First-principles data

When infinite-layer LaNiO2 (under biaxial strain of -1.6% in the (001) plane) is calculated with HSE06 (remark: doubtful), the energy relative to the unstrained structure is 8.927 meV atom⁻¹ and the average in-plane stress (tensile positive) is -6.223 GPa.
We ran PBEsol on ScGa2AlN4 [No. 115] (under biaxial strain of -2% in the (110) plane) and found that its energy relative to the unstrained structure is 6.645 meV atom⁻¹ and its average in-plane stress (tensile positive) is -4.404 GPa.
When cubic KTaO3 (uniaxial strain ε = +2.4% along [001]) is calculated with vdW-DF-C09, the energy relative to the unstrained structure is 9.140 meV atom⁻¹ and the σ_uniaxial (tensile > 0) is 9.345 GPa.
When Pb5SnTe6 [No. 12] (under biaxial strain of +2.25% in the (100) plane) is calculated with PBEsol, the energy relative to the unstrained structure is 6.321 meV atom⁻¹ and the average in-plane stress (tensile positive) is 1.334 GPa.
When Al4NP2Sb [No. 115] (under biaxial strain of -1.6% in the (110) plane) is calculated with PBEsol, the energy relative to the unstrained structure is 4.481 meV atom⁻¹ and the average in-plane stress (tensile positive) is -2.430 GPa.
When L12 TiCo3 (under biaxial strain of -2.4% in the (111) plane) is calculated with PBEsol (remark: doubtful: the cells may be in different spin or electronic states, so their differences needn't come from the stated change), the energy relative to the unstrained structure is 8.533 meV atom⁻¹ and the average in-plane stress (tensile positive) is -10.71 GPa.
When Cd2SeTe [No. 115] (uniaxial strain ε = -0.75% along [001]) is calculated with Stillinger-Weber (force field), the energy relative to the unstrained structure is 0.261 meV atom⁻¹ and the σ_uniaxial (tensile > 0) is -0.374 GPa.
When Cu2ZnSiS2Te2 [No. 5] (under biaxial strain of +1.5% in the (001) plane) is calculated with r²SCAN+D4+SOC, the energy relative to the unstrained structure is 3.231 meV atom⁻¹ and the average in-plane stress (tensile positive) is 1.574 GPa.